{"formula": "molybdic oxide", "sg": "Cmcm, #63", "xc": "r2SCAN+rVV10", "crystal density [g/cm3]": 4.30, "energy above the convex hull of competing phases [meV/atom]": 129, "cohesive energy [eV per atom]": 5.60, "experiment": "MoO3 (Pnma): density 4.7 g/cm³ (298 K); MoO3 (rhombic, Pnma): cohesive energy 5.5367 eV per atom (0 K)"}